Computed values

bare, unpassivated NiSi(010) (space group No. 62, Pnma setting, b shortest), surface Ni atom (bonded to 4 Si, and to C and Ni of the adsorbate; 0.3 Å above the adsorbate-free surface's top heavy atom) beside intact adsorbed Ni(CO)4, coverage 0.89 per nm² by r²SCAN ΔSCF on r²SCAN+rVV10 geometries (remark: its lab check passed, but had no case like this; the thin slab distorts; the surface is metastable, as it has a lower form; partly dissociated, with a bond stretched by over 18%; its calibration, in a metal, may not carry over; at best metastable, as a reacted form is lower) => Ni 2p3/2 core-level binding energy relative to E_F (calibrated against one experimental peak) 853.79 eV